First-principles data

LDA predicts that cubic Cs2GeH6 (Fm-3m, No. 225) has an effective mass of electrons of 0.39 m_e.

r2SCAN+D3(BJ) gives B1 ClLi an effective mass of electrons of 0.47 m_e.

LDA predicts that cubic BN (F-43m, No. 216) (+2.4% uniaxial strain parallel to [110]) has an effective mass of electrons of 0.39 m_e.

r2SCAN predicts that tetragonal BInN2 (I-42d, No. 122) has an effective mass of electrons of 0.32 m_e.

vdW-DF gives monoclinic AlGa2NP2 (Cm, No. 8) an effective mass of electrons of 0.11 m_e.

PBEsol+SOC gives Li3As (P63/mmc) an effective mass of electrons of 0.28 m_e.

PBEsol gives cubic FH3K4 (Pm-3m, No. 221) an effective mass of electrons of 0.50 m_e.

PBE+D3(BJ) gives cubic Na2O (Fm-3m, No. 225) (P = 5 GPa) an effective mass of electrons of 0.35 m_e.

PBEsol predicts that HfGeO4 (I41md) has an effective mass of electrons of 0.33 m_e.

LDA predicts that trigonal Mg2N2Sr (P-3m1, No. 164) has an effective mass of electrons of 0.51 m_e.

PBE predicts that rhombohedral LaGaO3 (R-3c) has an effective mass of electrons of 0.49 m_e.

PBEsol gives zinc-blende CdTe (F-43m) (+3% uniaxial strain along [001]) an effective mass of electrons of 0.05 m_e. Experiment gives unstrained CdTe (zincblende, F-43m) an electron mass of 0.1 m_e (300 K).

PBE predicts that tetragonal Ga2N4ScY (P4mm, No. 99) (in the YScIn2N4 lattice) (remark: doubtful: the gap is so narrow that the bands may be inverted) has an effective mass of electrons of 0.09 m_e.

PBE predicts that YGaN2 (P3m1) has an effective mass of electrons of 0.14 m_e.

r2SCAN gives SnSiO4 (I-4) (-2.4% uniaxial strain along [001]) an effective mass of electrons of 0.59 m_e.

PBEsol predicts that tetragonal AlAsIn2P2 (I-4m2, No. 119) has an effective mass of electrons of 0.08 m_e.